Calculated properties

Compound, Case, Method, Result
gaseous In(OiPr)3, -, PBE0-D3(BJ), dipole moment 0.01 D; HOMO energy -7.49 eV; calculated HOMO-LUMO gap 6.14 eV; zero-point energy 769.6 kJ/mol; standard entropy at 298 K 569 J/(mol K); harmonic wavenumber of the strongest infrared band 1162 cm-1
gaseous Ru(acnac)3, acnac: 4-methylamino-3-penten-2-onato, PBE0-D3(BJ), dipole moment 2.59 D; HOMO energy -4.87 eV; calculated HOMO-LUMO gap 3.10 eV; zero-point energy 1217.0 kJ/mol; standard entropy at 298 K 771 J/(mol K); harmonic wavenumber of the strongest infrared band 1579 cm-1
gaseous Sn(OtBu), name: (tert-butoxo)tin, ωB97M-V without VV10//ωB97X-D3(BJ), dipole moment 1.17 D
gaseous Ni(C12H28NP2Se)2 (C12H28NP2Se has SMILES CC(C)P(N=P([Se-])(C(C)C)C(C)C)C(C)C), "from the crystal with space group P21/c, 2 formula units per primitive cell", rev-vdW-DF2, dipole moment 0.00 D; lowest harmonic wavenumber 20 cm-1; mean Ni-Se bond length 2.307 Å; mean Ni-P bond length 2.230 Å